Mn3FeSn2F12 in C2
functional: DFT-r2SCAN
a: 11.50 Å
b lattice parameter: 9.591 Å
cell length c: 5.539 Å
ρ: 4.248 g/cm^3
nearest-neighbor distance averaged over all atoms: 2.102 Å
conventional-cell β: 118.6 deg

R-phase BFO, ε_biax = -2% in the (11-20) plane
functional: DFT-r2SCAN
largest local spin magnetic moment μ_spin: 3.865 μB
strain energy Es: 5.635 meV per atom
average in-plane stress (tensile positive): -3.788 GPa
experiment: unstrained BiFeO3 (perovskite, R3c): ordered moment 3.7 μB (for Fe, neutron diffraction)

hexagonal InGaO3, shear strain of +3.38% between the [11-20] and [0001] directions
functional: GW (G0W0@r²SCAN)
calculated band gap: 3.31 eV
experiment: unstrained InGaO3 (β-Ga2O3 type, C2/m): band gap 3.3 eV (approximate)

LiPtPd2 in P4/mmm
functional: DFT-r2SCAN
density of states within about 0.2 eV of the Fermi energy: 0.773 states/eV per atom
mean Fermi velocity ⟨vF⟩: 3.867 10⁵ m/s
arithmetic mean of the Voigt and Reuss shear moduli: 58.04 GPa
Young's modulus E in the Hill approximation: 154.8 GPa
elastic tensor component C11: 201.2 GPa
elastic tensor component C12: 113.8 GPa

C4HN5 in P2_1/c, ε_biax = +0.8% in the (010) plane
functional: r²SCAN+D3(BJ)
longest N–neighbour distance in the first coordination sphere: 1.339 Å

K4PtP2 in R-3m
functional: r²SCAN-L
density of states within about 0.2 eV of the Fermi energy: 0.896 states/eV per atom

CoFeBi2O8 in Cmmm, +2.25% biaxial strain in the (100) plane, other dimensions held
functional: DFT-r2SCAN
nearest-neighbor distance averaged over all atoms: 1.947 Å
distance from bismuth to the closest atom in its first coordination shell: 2.164 Å
longest Bi–neighbour distance in the first coordination sphere: 2.189 Å

Rb3ReO4 in Imm2
functional: TASK
optical absorption threshold at 10 per micron: 4.671 eV
R(589 nm): 8.315 %
refractive index at 589 nm: 1.810
optical extinction coefficient at a wavelength of 589 nm: 0.000
refractive index at 193 nm: 2.239
optical extinction coefficient at a wavelength of 193 nm: 1.528